| crystal | symmetry | functional | result |
|---|---|---|---|
| tetragonal Rb2Li2TiS4 | P42/mcm | HSE06 | calculated energy band gap 3.32 eV |
| orthorhombic Sc4GeS2 | Cmcm | r2SCAN | abs(CQ) for S 2.22 MHz; S NQR frequency ν_NQR (highest line) 1.21 MHz |
| monoclinic Pd3GaSn | P21/m | r2SCAN | plasma frequency ωp 4.89 eV; rms band velocity at the Fermi level 7.16 ×10⁵ m/s; bulk resistivity × electron mean free path 15.5 ×10⁻¹⁶ Ω m²; lowest plasma frequency ωp 4.32 eV; plasma frequency along the direction where it is highest 5.63 eV; figure of merit ρλ along the optimal transport axis 11.5 ×10⁻¹⁶ Ω m² |
| monoclinic C9H9N5O3 | Cc | r2SCAN+rVV10 | electron effective mass m* parallel to the reciprocal axis a* 9.8 m0; electron m* (∥ c) 29 m0 |